First-principles data

- cubic NiP$_2$ in Pa-3: r²SCAN incompressibility 157 GPa
- Tm$_6$Ta$_5$C$_{11}$ in R-3m: r²SCAN ρ 11.98 g/cm3, ΔE vs. competing phases 39 meV atom⁻¹, DOS(E$_F$) 0.16 per eV per atom
- Al2Te2Se in Cc: HSE computed min. direct gap 2.93 eV, computed SOC-corrected band gap 2.70 eV
- Lu$_{12}$Zr$_{10}$O$_{34}$(BO$_4$)(PO$_4$) in Cm, (30-1) slab: r²SCAN (remark: may be polar) specific surface energy 1.21 J m-2